Relaxed structures from a DFT study of S on P's site at the In core of the 90° Shockley partial in InP (F-43m)

They can include metastable forms and reference structures, such as a clean host or a free molecule. Learned potentials proposed many of the starting structures, and made any amorphous part.

The defect in the dipole's cell (In288P287S, charge +2, net moment 1 μB), relaxed in r2SCAN:
576
Lattice="20.4103 -20.5032 0.021 22.9027 20.5032 -0.0398 0 0 16.707" pbc="T T T"
In 18.695 -13.238 0.01
P 11.413 -10.67 0.024
In 21.085 -9.823 0.004
P 21.136 -7.263 0.002
P 28.301 -7.259 0
In 8.956 -6.366 0.016
In 23.545 -6.399 0
In 30.701 -6.424 0.022
P 30.78 -3.86 0.008
P 37.691 -3.927 -0.001
P 8.864 -3.797 0.015
P 23.693 -3.838 -0.006
In 3.962 -2.985 0.012
In 18.93 -2.996 -0.004
In 1.11 0.426 0.003
In 8.249 0.411 0.048
P 36.877 2.936 -0.006
P 22.062 2.989 -0.014
In 17.363 3.894 -0.014
In 24.484 3.869 -0.015
P 17.422 6.435 0
P 24.594 6.423 -0.007
P 31.879 6.36 0.04
In 34.303 7.248 -0.006
In 19.823 7.278 -0.008
In 27.017 7.269 0
P 12.649 9.804 -0.013
P 19.834 9.828 0.002
P 27.052 9.831 -0.006
In 15.045 10.637 0.032
In 22.232 10.691 -0.01
In 29.472 10.686 0.008
P 22.18 13.249 -0.015
P 29.445 13.254 -0.013
In 17.392 14.03 -0.004
In 24.585 14.101 -0.02
In 19.637 17.494 -0.031
P 3.543 -0.443 0.071
In 14.654 0.623 0.139
In 31.864 3.781 0.113
P 15.005 13.182 0.088
In 33.183 -3.084 0.289
P 33.931 -0.613 0.903
In 11.935 0.626 1.635
P 36.004 -0.627 1.743
P 12.739 -3.741 1.938
In 12.665 -6.327 2.034
P 30.048 -0.495 2.005
In 25.383 0.448 1.989
In 40.848 0.448 2.039
P 11.415 3.082 2.03
In 6.748 3.907 2.045
In 9.057 7.303 2.04
P 22.845 20.057 2.046
P 17.628 -17.507 2.088
In 20.037 -16.648 2.094
P 19.913 -14.095 2.092
P 27.084 -14.056 2.067
In 15.027 -13.27 2.1
In 22.316 -13.24 2.092
P 15.034 -10.69 2.095
P 22.285 -10.685 2.087
P 29.447 -10.667 2.079
In 31.858 -9.886 2.089
In 10.209 -9.773 2.116
In 17.46 -9.83 2.096
In 24.682 -9.822 2.087
P 31.843 -7.353 2.092
P 17.516 -7.261 2.1
P 24.721 -7.268 2.084
P 10.223 -7.182 2.105
In 19.943 -6.41 2.092
In 27.118 -6.417 2.084
P 27.225 -3.861 2.074
P 5.226 -3.816 2.109
P 20.097 -3.848 2.095
In 36.513 -3.139 2.103
In 15.256 -2.971 2.057
In 22.524 -2.971 2.078
In 29.621 -3.035 2.093
In 7.646 -2.923 2.144
P 15.83 -0.454 2.121
P 22.938 -0.43 2.055
In 4.797 0.43 2.13
In 18.242 0.438 2.084
P 4.397 2.975 2.071
P 18.483 2.987 2.077
P 25.701 2.994 2.06
In 35.543 3.72 2.081
In 28.158 3.826 2.071
In 20.891 3.857 2.076
In 13.788 3.969 2.085
P 35.505 6.317 2.07
P 20.995 6.411 2.083
P 28.237 6.393 2.081
P 13.838 6.491 2.086
In 30.671 7.237 2.132
In 16.25 7.273 2.095
In 23.4 7.282 2.082
P 16.244 9.814 2.115
P 23.432 9.84 2.081
P 30.7 9.819 2.097
In 18.637 10.667 2.093
In 25.844 10.698 2.081
P 18.584 13.217 2.093
P 25.811 13.26 2.072
In 20.971 14.087 2.076
In 28.226 14.123 2.079
P 20.837 16.643 2.058
In 23.223 17.509 2.05
In 34.225 -6.533 2.223
P 7.265 -0.374 2.246
P 33.032 2.886 2.251
P 34.164 -3.997 2.411
In 32.351 0.418 2.651
P 12.351 -0.459 3.919
In 28.826 0.431 4.036
In 37.084 0.428 3.992
In 11.62 -2.934 4.099
P 26.44 -0.438 4.126
P 39.566 -0.436 4.057
In 1.138 0.433 4.149
P 14.925 2.986 4.136
P 36.852 2.972 4.149
In 39.292 3.838 4.131
P 10.256 6.497 4.124
P 24.438 16.649 4.143
In 19.638 17.527 4.134
P 21.231 -17.52 4.182
In 23.625 -16.657 4.185
P 16.276 -14.106 4.181
P 23.506 -14.106 4.18
In 18.695 -13.249 4.18
In 25.894 -13.245 4.175
P 11.416 -10.681 4.196
P 18.677 -10.689 4.178
P 25.854 -10.697 4.175
In 28.246 -9.86 4.17
In 13.831 -9.778 4.174
In 21.089 -9.834 4.176
P 21.14 -7.275 4.174
P 28.247 -7.322 4.174
P 13.858 -7.19 4.155
In 30.659 -6.585 4.187
In 16.308 -6.374 4.181
In 23.545 -6.406 4.17
In 9.022 -6.255 4.199
P 30.639 -4.064 4.165
P 37.703 -3.901 4.204
P 16.424 -3.803 4.187
P 23.686 -3.85 4.164
P 9.053 -3.642 4.205
In 3.937 -2.993 4.186
In 18.896 -2.973 4.173
In 26.09 -2.984 4.159
P 3.549 -0.446 4.171
P 19.322 -0.433 4.211
In 14.726 0.429 4.235
In 21.769 0.439 4.162
P 29.352 2.949 4.182
P 22.071 2.988 4.159
P 7.873 3.103 4.151
In 17.32 3.847 4.171
In 24.495 3.858 4.151
In 10.249 3.965 4.152
P 17.407 6.399 4.181
P 24.607 6.419 4.163
P 31.875 6.352 4.244
In 34.305 7.234 4.165
In 12.653 7.309 4.176
In 19.806 7.257 4.173
In 27.029 7.279 4.165
P 12.641 9.84 4.175
P 19.827 9.81 4.176
P 27.074 9.849 4.165
In 15.053 10.623 4.212
In 22.223 10.68 4.171
In 29.496 10.726 4.177
P 22.174 13.237 4.163
P 29.502 13.31 4.161
In 17.395 14.048 4.188
In 24.575 14.093 4.158
In 31.847 3.773 4.333
P 15.026 13.159 4.264
In 8.353 0.586 4.392
In 32.925 -3.12 4.49
P 32.25 -0.632 5.128
In 10.836 0.588 5.67
P 30.17 -0.628 5.948
P 36.122 -0.5 6.137
In 40.82 0.433 6.147
P 20.102 -3.848 6.249
In 29.581 -3.121 6.238
P 22.935 -0.436 6.247
In 25.348 0.463 6.238
P 11.436 3.035 6.184
P 25.68 3.005 6.249
In 20.89 3.846 6.25
In 13.821 3.879 6.237
In 28.123 3.856 6.242
P 13.835 6.427 6.24
In 9.059 7.296 6.221
P 25.799 13.242 6.244
In 20.972 14.096 6.248
In 28.212 14.099 6.243
P 20.834 16.655 6.226
In 23.221 17.522 6.228
P 22.855 20.073 6.193
P 17.605 -17.518 6.264
In 20.021 -16.661 6.269
P 19.902 -14.105 6.272
P 27.082 -14.062 6.277
In 15.069 -13.226 6.269
In 22.307 -13.25 6.269
P 15.051 -10.659 6.258
P 22.277 -10.693 6.269
P 29.448 -10.668 6.261
In 31.853 -9.865 6.289
In 10.212 -9.774 6.284
In 17.476 -9.817 6.263
In 24.673 -9.829 6.261
P 17.528 -7.256 6.254
P 24.706 -7.277 6.263
P 31.843 -7.329 6.299
P 10.226 -7.183 6.284
In 19.952 -6.406 6.258
In 27.106 -6.443 6.264
In 12.667 -6.317 6.267
P 27.188 -3.892 6.26
P 5.197 -3.849 6.266
P 12.738 -3.727 6.276
In 22.527 -2.976 6.252
In 36.506 -3.047 6.276
In 7.604 -2.932 6.273
In 15.244 -2.925 6.301
P 6.989 -0.437 6.319
In 4.619 0.424 6.299
In 18.126 0.435 6.31
P 4.38 2.982 6.263
P 18.48 2.979 6.259
In 35.637 3.844 6.279
In 6.743 3.895 6.263
P 20.996 6.404 6.258
P 28.227 6.415 6.262
P 35.554 6.404 6.255
In 16.234 7.258 6.272
In 23.402 7.27 6.251
In 30.659 7.264 6.307
P 16.241 9.802 6.297
P 23.43 9.829 6.256
P 30.696 9.838 6.272
In 18.636 10.654 6.265
In 25.842 10.681 6.253
P 18.593 13.203 6.266
In 34.236 -6.523 6.367
P 15.667 -0.386 6.429
P 33.217 2.942 6.432
P 34.189 -3.981 6.486
In 33.842 0.466 6.823
P 10.568 -0.45 8.032
In 29.123 0.439 8.189
In 37.361 0.404 8.17
In 25.886 -13.197 8.344
In 28.272 -9.806 8.343
P 13.893 -7.234 8.33
In 16.333 -6.404 8.349
P 16.484 -3.848 8.342
P 23.691 -3.836 8.345
In 18.931 -2.99 8.347
In 26.098 -2.955 8.341
In 11.265 -2.924 8.264
P 19.367 -0.456 8.339
P 39.749 -0.453 8.281
P 26.633 -0.428 8.254
In 21.771 0.443 8.326
P 36.877 2.936 8.347
P 7.946 2.974 8.327
P 22.069 2.991 8.341
P 29.385 2.98 8.309
P 14.997 3.11 8.341
In 10.292 3.916 8.267
In 24.488 3.869 8.339
In 39.291 3.852 8.325
P 24.596 6.423 8.346
P 10.257 6.453 8.295
In 34.303 7.248 8.347
In 12.66 7.266 8.325
In 19.833 7.288 8.349
P 12.648 9.801 8.339
P 27.05 9.828 8.348
In 22.236 10.696 8.344
P 29.437 13.246 8.341
P 22.181 13.253 8.339
In 17.392 14.03 8.349
In 24.585 14.103 8.333
P 24.453 16.661 8.317
In 19.638 17.494 8.322
P 21.222 -17.522 8.365
In 23.612 -16.654 8.366
P 16.278 -14.093 8.362
P 23.509 -14.098 8.362
In 18.696 -13.238 8.36
P 11.414 -10.67 8.377
P 18.673 -10.677 8.357
P 25.873 -10.652 8.353
In 13.84 -9.807 8.354
In 21.085 -9.821 8.354
P 21.135 -7.261 8.352
P 28.301 -7.257 8.354
In 8.945 -6.373 8.374
In 23.544 -6.397 8.351
In 30.701 -6.423 8.375
P 30.78 -3.859 8.362
P 37.692 -3.927 8.353
P 8.845 -3.812 8.376
In 3.959 -2.984 8.361
P 3.533 -0.442 8.423
In 1.103 0.425 8.359
In 8.184 0.393 8.389
In 17.377 3.91 8.351
P 17.439 6.448 8.358
P 31.879 6.36 8.393
In 27.017 7.267 8.353
P 19.839 9.836 8.357
In 15.044 10.636 8.384
In 29.469 10.681 8.363
P 15.005 13.181 8.441
In 31.863 3.781 8.466
In 33.184 -3.083 8.642
In 14.556 0.599 8.552
P 33.932 -0.613 9.256
In 12.064 0.576 9.806
P 36.005 -0.627 10.096
P 12.753 -3.723 10.282
In 25.388 0.45 10.342
In 6.714 3.932 10.314
P 17.624 -17.508 10.444
In 20.03 -16.646 10.45
P 19.908 -14.094 10.447
P 27.088 -14.047 10.433
In 22.307 -13.233 10.442
P 15.034 -10.69 10.447
P 22.282 -10.68 10.441
P 29.446 -10.665 10.428
In 31.858 -9.885 10.438
In 17.46 -9.829 10.447
In 24.678 -9.815 10.44
P 31.843 -7.352 10.445
P 24.718 -7.262 10.438
In 19.943 -6.408 10.443
In 27.117 -6.414 10.437
In 12.671 -6.308 10.385
P 27.223 -3.858 10.427
P 20.099 -3.847 10.446
In 22.524 -2.968 10.43
In 29.62 -3.034 10.446
In 15.281 -2.939 10.407
P 30.045 -0.494 10.357
P 22.947 -0.428 10.407
In 40.847 0.447 10.396
P 4.394 2.972 10.445
P 11.408 3.023 10.355
P 18.506 2.983 10.433
P 25.704 2.996 10.415
In 35.542 3.72 10.433
In 28.16 3.827 10.425
In 13.779 3.948 10.399
In 20.901 3.859 10.434
P 35.504 6.317 10.423
P 21.003 6.414 10.437
P 28.239 6.394 10.435
P 13.834 6.477 10.434
In 9.066 7.307 10.363
In 16.244 7.27 10.445
In 23.405 7.284 10.437
P 23.435 9.843 10.435
In 18.635 10.666 10.446
In 25.846 10.7 10.435
P 18.583 13.216 10.448
P 25.812 13.263 10.426
In 20.97 14.087 10.43
In 28.227 14.126 10.431
P 20.836 16.642 10.412
In 23.222 17.509 10.404
P 22.846 20.057 10.407
In 15.026 -13.27 10.452
In 10.212 -9.769 10.47
P 17.517 -7.261 10.45
P 10.23 -7.179 10.457
P 5.224 -3.811 10.462
In 36.513 -3.14 10.456
In 7.644 -2.918 10.505
P 15.914 -0.45 10.46
In 4.765 0.421 10.492
In 18.286 0.428 10.452
In 30.673 7.238 10.486
P 16.241 9.812 10.468
P 30.703 9.821 10.45
In 34.225 -6.533 10.576
P 7.231 -0.357 10.617
P 33.03 2.886 10.604
P 34.164 -3.997 10.764
In 32.349 0.418 11.003
P 12.327 -0.432 12.201
In 37.082 0.428 12.346
In 11.643 -2.903 12.441
P 39.563 -0.438 12.412
In 28.827 0.432 12.391
In 10.341 3.985 12.44
P 21.227 -17.521 12.538
In 23.61 -16.643 12.541
P 16.273 -14.106 12.534
P 23.496 -14.097 12.535
In 18.691 -13.246 12.534
In 25.879 -13.234 12.527
P 11.418 -10.681 12.55
P 18.674 -10.687 12.531
P 25.852 -10.691 12.528
In 28.246 -9.86 12.522
In 13.832 -9.776 12.526
In 21.085 -9.829 12.53
P 21.138 -7.272 12.527
P 28.246 -7.323 12.527
P 13.861 -7.19 12.503
In 30.659 -6.585 12.54
In 16.312 -6.376 12.534
In 23.542 -6.401 12.525
In 9.028 -6.251 12.547
P 30.638 -4.064 12.518
P 16.434 -3.809 12.537
P 23.684 -3.846 12.519
In 3.935 -2.999 12.54
In 18.903 -2.974 12.528
In 26.089 -2.982 12.514
P 3.547 -0.451 12.546
P 26.441 -0.436 12.483
In 1.134 0.43 12.515
In 14.723 0.403 12.522
In 21.799 0.439 12.525
P 14.919 2.973 12.467
P 22.081 2.99 12.518
P 29.353 2.95 12.537
P 36.848 2.971 12.503
S 7.874 3.152 12.503
In 17.313 3.84 12.506
In 39.286 3.838 12.485
In 24.502 3.861 12.508
P 17.405 6.394 12.53
P 24.611 6.422 12.518
P 10.233 6.5 12.468
In 34.306 7.233 12.518
In 12.649 7.303 12.514
In 19.805 7.255 12.523
In 27.032 7.282 12.52
P 12.633 9.834 12.526
P 19.826 9.808 12.529
P 27.077 9.852 12.519
In 22.222 10.679 12.523
In 29.499 10.73 12.529
P 22.173 13.236 12.517
P 29.507 13.315 12.513
In 17.392 14.045 12.541
In 24.575 14.091 12.512
P 24.436 16.648 12.497
In 19.636 17.525 12.488
P 37.701 -3.904 12.558
P 9.067 -3.634 12.555
P 19.367 -0.441 12.574
P 31.876 6.352 12.598
In 15.048 10.619 12.563
P 15.023 13.155 12.618
In 8.411 0.527 12.732
In 31.847 3.773 12.687
In 32.924 -3.12 12.843
P 32.249 -0.632 13.481
In 10.908 0.637 13.988
P 30.17 -0.629 14.302
P 36.12 -0.501 14.49
In 40.815 0.432 14.502
P 11.411 3.076 14.532
In 13.813 3.893 14.54
P 17.6 -17.518 14.617
In 20.014 -16.659 14.624
P 19.897 -14.103 14.625
P 27.089 -14.056 14.617
In 15.068 -13.226 14.623
In 22.299 -13.243 14.628
P 15.05 -10.659 14.611
P 22.274 -10.689 14.622
P 29.448 -10.667 14.613
In 31.854 -9.865 14.643
In 10.213 -9.774 14.637
In 17.476 -9.818 14.619
In 24.669 -9.824 14.615
P 17.528 -7.257 14.61
P 24.705 -7.274 14.616
P 10.229 -7.183 14.633
In 19.952 -6.408 14.615
In 27.106 -6.444 14.618
In 12.671 -6.321 14.615
P 20.103 -3.851 14.608
P 27.188 -3.893 14.614
P 5.204 -3.842 14.62
P 12.744 -3.732 14.617
In 29.581 -3.122 14.592
In 22.528 -2.977 14.61
In 36.505 -3.048 14.629
In 7.614 -2.939 14.617
In 15.249 -2.947 14.648
P 22.946 -0.438 14.617
In 18.146 0.432 14.643
In 25.355 0.463 14.6
P 4.385 2.97 14.599
P 18.471 2.977 14.604
P 25.684 3.006 14.607
In 20.886 3.845 14.601
In 35.635 3.844 14.633
In 28.125 3.858 14.598
P 13.829 6.435 14.588
P 20.993 6.403 14.61
P 28.228 6.417 14.616
P 35.554 6.404 14.609
In 9.069 7.3 14.586
In 16.233 7.258 14.616
In 23.401 7.27 14.604
P 16.239 9.801 14.649
P 23.431 9.829 14.609
P 30.697 9.84 14.625
In 18.635 10.652 14.617
In 25.843 10.683 14.606
P 18.591 13.201 14.619
P 25.803 13.245 14.598
In 20.971 14.094 14.602
In 28.218 14.102 14.596
P 20.832 16.653 14.58
In 23.22 17.52 14.583
P 22.849 20.07 14.552
P 31.842 -7.33 14.652
In 34.235 -6.524 14.721
P 7.036 -0.425 14.689
P 15.671 -0.401 14.735
In 4.643 0.41 14.665
In 6.712 3.921 14.689
In 30.66 7.265 14.662
P 34.188 -3.982 14.839
P 33.216 2.941 14.786
In 33.841 0.466 15.176
P 10.701 -0.413 16.388
In 29.126 0.439 16.545
In 37.358 0.404 16.523
In 11.294 -2.934 16.614
P 39.745 -0.454 16.635
P 26.638 -0.43 16.614
In 10.287 3.941 16.639
P 21.226 -17.522 16.708
In 23.616 -16.656 16.719
P 16.277 -14.093 16.716
P 23.511 -14.1 16.708
In 25.887 -13.198 16.705
P 18.672 -10.677 16.712
P 25.874 -10.654 16.7
In 13.84 -9.81 16.707
In 28.274 -9.809 16.702
P 13.892 -7.237 16.683
In 16.333 -6.409 16.704
P 16.481 -3.849 16.701
In 26.1 -2.957 16.695
P 19.347 -0.457 16.697
In 21.761 0.442 16.684
P 7.953 2.981 16.684
P 29.387 2.979 16.665
P 14.94 3.132 16.686
In 39.29 3.852 16.68
P 10.258 6.47 16.665
In 12.663 7.271 16.682
P 24.455 16.66 16.67
